Computed values

tetragonal Ti2N (P42/mnm), copper at an interstitial site by optB86b-vdW on r²SCAN geometries (remark: not checked against measurements) → solution energy of Cu relative to bulk Cu 3.15 eV
excess Mo atom in non-crystalline Ru50Ta50, relaxed from the largest voids, site-averaged by RPBE on r²SCAN geometries (remark: not checked against measurements; a learned potential made the glass) → solution energy referenced to bulk Mo 0.51 eV, transition-state solution energy for the easiest hop, relative to bulk molybdenum 2.01 eV